Simulation summary

formula & space group & functional & remark & result \\
\hline
Cs2Ta3I5Br4 & No. 12 & rev-vdW-DF2 & the crystal is unstable & energy to give off solid I 0.61 eV per I atom \\
AcTeI & No. 14 & r²SCAN+D4 & the crystal is unstable & energy to give off solid I 1.98 eV per I atom \\
CsSrI3 & No. 63 & rev-vdW-DF2 & - & energy to give off solid I 2.67 eV per I atom \\
InSn2I5 & No. 140 & r²SCAN+rVV10 & - & energy to give off solid I 0.76 eV per I atom; mass that the first step gives off as I 51.4 % \\
MgZrI4 & P3m1 & r²SCAN+rVV10 & the crystal is unstable & energy to give off solid I 1.43 eV per I atom \\
RbSnIBr2 & No. 127 & r²SCAN+rVV10 & the crystal is unstable & energy to give off solid I 0.49 eV per I atom \\
Cs2Ba4I9 & No. 2 & r²SCAN+rVV10 & the crystal is unstable & energy to give off solid I 3.12 eV per I atom \\
SbSeI & No. 62 & optB86b-vdW & - & energy to give off solid I 0.55 eV per I atom \\
AlSeI & No. 11 & r²SCAN+rVV10 & the crystal is unstable & energy to give off solid I 0.98 eV per I atom \\